At the RPBE//rev-vdW-DF2 level, the reaction Cu(hfac)(cod)(g) + 3 Al(CH3CH(CH2)CH3)3(g) → CuAl2(s) + Al(CH3CH(CH2)CH3)2(hfac)(g) + cod(g) + 7/2 CH3CH(CH3)CH3(g) + 7/2 CH3C(CH2)CH3(g) (cod: 1,5-cyclooctadiene, hfac: hexafluoroacetylacetonate) (remark: this method missed its lab check, putting depositions too far uphill) shows a reaction energy without zero-point or thermal corrections of -3.63 eV, a ΔrG at 200 °C, pi = 1 bar for every gas of -7.34 eV, a ΔrG at 300 °C, pi = 1 bar for every gas of -8.08 eV and a ΔrG at 400 °C, pi = 1 bar for every gas of -8.79 eV.

At the optB88-vdW//rev-vdW-DF2 level, the reaction Cu(hfac)2(g) + [Al(N(CH3)2)3]2(g) + 13/2 H2(g) → CuAl(s) + Al(N(CH3)2)2(hfac)(g) + 4 CH3NCH2(g) + CH3CCH(g) + C2H4(g) + 2 H2O(g) + 6 HF(g) (hfac: hexafluoroacetylacetonate) (remark: this method missed its lab check, putting depositions too far uphill) shows a reaction energy without zero-point or thermal corrections of 2.26 eV, a ΔrG at 200 °C, pi = 1 bar for every gas of -3.46 eV, a ΔrG at 300 °C, pi = 1 bar for every gas of -4.72 eV and a ΔrG at 400 °C, pi = 1 bar for every gas of -5.96 eV.

According to rev-vdW-DF2, the reaction Ti(C₆H₆)₂(g) + 9 AlH(CH₃)₂(g) → Al₃Ti(s) + 6 Al(CH₃)₃(g) + 2 C₆H₆(g) + 9/2 H₂(g) (remark: this method missed its lab check, putting depositions too far uphill) has a reaction energy without zero-point or thermal corrections of -5.55 eV, a ΔrG at 200 °C, pi = 1 bar for every gas of -5.88 eV, a ΔrG at 300 °C, pi = 1 bar for every gas of -6.00 eV and a ΔrG at 400 °C, pi = 1 bar for every gas of -6.11 eV.

According to r2SCAN+rVV10//rev-vdW-DF2, the reaction 5 TiI4(g) + 29/3 SiH3CH3(g) → Ti5Si3(s) + 20/3 SiI3CH3(g) + 13 H2(g) + 3 CH4(g) (remark: this method missed its lab check, putting depositions too far uphill) has a reaction energy without zero-point or thermal corrections of 0.60 eV, a ΔrG at 200 °C, pi = 1 bar for every gas of -2.91 eV, a ΔrG at 300 °C, pi = 1 bar for every gas of -3.58 eV and a ΔrG at 400 °C, pi = 1 bar for every gas of -4.28 eV.

According to r2SCAN+rVV10//rev-vdW-DF2, the reaction 2 Ni(PF3)4(g) + 3 Al(CH3)3(g) → Ni2Al3(s) + 8 PF3(g) + 9/2 C2H6(g) (remark: this method missed its lab check, putting depositions too far uphill) has a reaction energy without zero-point or thermal corrections of -0.78 eV, a ΔrG at 200 °C, pi = 1 bar for every gas of -5.34 eV, a ΔrG at 300 °C, pi = 1 bar for every gas of -6.26 eV and a ΔrG at 400 °C, pi = 1 bar for every gas of -7.13 eV.

At the RPBE//rev-vdW-DF2 level, the reaction NiCp2(g) + 43/4 O2(g) → Ni(s) + 10 CO2(g) + 7/2 H2(g) + 3/2 H2O(g) (remark: this method missed its lab check, putting depositions too far uphill) shows a reaction energy without zero-point or thermal corrections of -44.52 eV, a ΔrG at 200 °C, pi = 1 bar for every gas of -46.30 eV, a ΔrG at 300 °C, pi = 1 bar for every gas of -46.61 eV and a ΔrG at 400 °C, pi = 1 bar for every gas of -46.95 eV.

At the rev-vdW-DF2 level, the reaction Sc(MeCp)3(g) + 3 SiH2I2(g) → ScSi(s) + 3 cyclo[C(CH2)CHCHCHCH](g) + 2 SiHI3(g) + 7/2 H2(g) (remark: this method missed its lab check, putting depositions too far uphill) shows a reaction energy without zero-point or thermal corrections of 5.36 eV, a ΔrG at 200 °C, pi = 1 bar for every gas of 2.02 eV, a ΔrG at 300 °C, pi = 1 bar for every gas of 1.44 eV and a ΔrG at 400 °C, pi = 1 bar for every gas of 0.85 eV.

According to r2SCAN+rVV10//rev-vdW-DF2, the balanced reaction Mo(C₆H₆)₂(g) + 6 NH₃(g) ⟶ Mo(s) + 6 CH₄(g) + 6 HCN(g) (remark: this method missed its lab check, putting depositions too far uphill) has a reaction energy without zero-point or thermal corrections of 5.52 eV, a ΔrG at 200 °C, pi = 1 bar for every gas of 0.82 eV, a ΔrG at 300 °C, pi = 1 bar for every gas of -0.02 eV and a ΔrG at 400 °C, pi = 1 bar for every gas of -0.84 eV.